Computed values

Crystal, System, Theory, Remark, "Adsorption energy of the reactant in the initial state, negative when bound [eV]", Reaction energy from the separated reactants to the product [eV]
"Si(100)-(2×1) slab fully H-capped at the dimers, one H per dimer atom", "etch step (*Si)2(*SiH)SiF + HF(g) → (*Si)(*SiH)SiF2 + *SiH (HF breaking the Si-Si back bond), A = 1.18 nm² per surface cell", rev-vdW-DF2//r2SCAN+rVV10, not checked against measurements, -0.34, -0.74